formula	space group	method	bulk modulus [GPa]
V6Si5	Ibam	r2SCAN	179